DFT results

We ran BEEF-vdW on beta-BaZrP₂O₈ and found that its formation energy per atom is -2.9 eV/atom.

When Ti2Rh4Ni2B (space group I4/mmm) is calculated with LDA (remark: doubtful: it includes the strain energy of another functional's geometry), the formation energy per atom is -0.6 eV/atom.

When Cs2SeS2 (space group Cmc21) is calculated with LDA, the formation energy per atom is -0.9 eV/atom.

When LuTaN₂O (space group Fmm2) is calculated with HSE06, the formation energy per atom is -1.9 eV/atom.

We ran PBEsol on RbAgBr2 (space group P4/nmm) and found that its formation energy per atom is -1.1 eV/atom.

When In₂Ga₃As₄Sb (space group R3m) is calculated with HSE06, the formation energy per atom is -0.3 eV/atom.

When MgCuZnCdSe4 (space group I-4) is calculated with r2SCAN+D3(BJ) (remark: doubtful: it includes the strain energy of another functional's geometry), the formation energy per atom is -0.7 eV/atom.

We ran PBEsol on La₂InS₄Cl (space group C2/m) and found that its formation energy per atom is -1.7 eV/atom.

When CsCuClBr (space group Cmcm) is calculated with r2SCAN+D4, the formation energy per atom is -1.4 eV/atom.

We ran LDA on YAuS2 (space group R-3m) and found that its formation energy per atom is -1.3 eV/atom.

When In₃AlAsSb₃ (space group Cm) is calculated with PBEsol, the formation energy per atom is -0.1 eV/atom.

When Pt₂CuGa (space group P4/mmm) is calculated with r²SCAN, the formation energy per atom is -0.5 eV/atom.

When BaIrTe (space group P-6m2) is calculated with RPA@r2SCAN, the formation energy per atom is -0.7 eV/atom.

In experiments on FeSi2 (Cmce), the formation enthalpy is -81.17 kJ/mol. We ran PET-OMat-S (machine-learned potential) on FeSi₂ (space group I4/mcm) (remark: not the ground state) and found that its formation energy per atom is -0.2 eV/atom.

When Zn₄HgSeTe₄ (space group I-4) is calculated with PBEsol+D3(BJ) (remark: doubtful: it includes the strain energy of another functional's geometry), the formation energy per atom is -0.3 eV/atom.

When Ca₂LaN₂ (space group R-3m) is calculated with LDA (remark: doubtful: it includes the strain energy of another functional's geometry), the formation energy per atom is -1.2 eV/atom.

In experiments on Ni3As2O8 (phase not stated), the formation enthalpy is -1849.3 kJ/mol (298.15 K). We ran r²SCAN on Ni₃As₂O₈ (space group P-1) and found that its formation energy per atom is -1.2 eV/atom.

When YFe₂S₃ (space group P-3m1) is calculated with LDA (remark: not the ground state; doubtful: it includes the strain energy of another functional's geometry), the formation energy per atom is -0.8 eV/atom.

When Ta₄CuGa (space group I422) is calculated with HSE06, the formation energy per atom is -0.1 eV/atom.

When Ti₆MoWGe₄ (space group C2/m) is calculated with r2SCAN+SOC (remark: doubtful: it includes the strain energy of another functional's geometry), the formation energy per atom is -0.5 eV/atom.

We ran r2SCAN+rVV10 on Na₂TlInI₄ (space group P2/m) and found that its formation energy per atom is -1.2 eV/atom.

We ran r2SCAN+D4 on Mg2SCl2 (space group R-3m) and found that its formation energy per atom is -2.0 eV/atom.

We ran PBEsol on LiFe₂IO₆ (space group R3) and found that its formation energy per atom is -1.1 eV/atom.

We ran r2SCAN+rVV10 on HfTaN₂ (space group I4₁/amd) and found that its formation energy per atom is -1.5 eV/atom.